First-principles data

Ga3PdSr2 in P-6m2, neutral Pd self-interstitial, 24-atom cell, from the pure elements; DFT (LDA) (remark: doubtful: it includes the strain energy of another functional's geometry); energy of formation: 0.04 eV
BiSnInAu3 in R3, neutral In antisite on the Bi site, 24-atom cell, from the pure elements; DFT-PBEsol; energy of formation: -0.17 eV
Hg2Zn5S6Se in P1, neutral Zn vacancy (site 3 of 5), 28-atom cell, from the pure elements; PET-OMat-S (machine-learned potential); energy of formation: 3.66 eV
LiRaAgAs2 in I-4m2, neutral Ra vacancy, 25-atom cell, from the pure elements; MS-B86bl (remark: doubtful: it includes the strain energy of another functional's geometry); energy of formation: 3.02 eV